Computed values

1. ScIn₂GaN₄ [Cm, monoclinic], Cd at the Sc position (Cd_Sc), 1 in 4: r2SCAN lattice constant a 10.62 Å, lattice constant b 3.209 Å, lattice constant c 5.557 Å, mean distance from the doped site to its 6 nearest neighbours 2.379 Å, change in volume per atom 0.982 %
2. FeRh₅Ga₄ [P4/mmm, tetragonal]: r2SCAN lattice constant a 3.000 Å, lattice constant c 14.98 Å, density 10.46 g/cm³, mean distance to the nearest neighbour 2.586 Å, shortest distance between two atoms 2.574 Å
3. La2SeSTe4 [Amm2]: r²SCAN+D3(BJ) lattice constant a 4.263 Å, lattice constant b 4.300 Å, lattice constant c 25.48 Å, density 6.394 g/cm³, mean distance to the nearest neighbour 2.992 Å, mean spacing of the layers 12.74 Å
4. InAlPSb [P3m1]: r2SCAN lattice constant a 4.218 Å, lattice constant c 7.079 Å